Calculations on an O atom (bonded to 1 In and 2 Ga at 1.85 to 2.30 Å) in amorphous InGaZnO4 of low density (5.24 g/cm³) (defect-free, quenched sample 8) with r2SCAN (remark: such values missed their lab check; a learned potential made the glass) yield a C_Q (e²qQ/h) of ¹⁷O of 5.36 MHz and a η$_{Q}$ of 0.72.